We ran r2SCAN meta-GGA on a Ga atom (bonded to 4 O; 3.77 Å from the defect) at an O vacancy holding two H (charge 0; as two H on metals; the missing O was bonded to 2 Ga and 1 Zn; nearest metals Ga at 1.7 Å, Ga at 1.9 Å, Zn at 3.4 Å, In at 3.9 Å and Ga at 4.1 Å) in a-InGaZnO4 at a low density of 5.24 g/cm³ (remark: not checked against measurements; a learned potential made the glass; with the core hole its sign may differ) and found that its initial-state chemical shift of the Ga 1s binding energy from its mean in the defect-free film is 0.27 eV and its Ga 1s BE shift (initial state only, same atom, defective minus pristine) is 0.05 eV.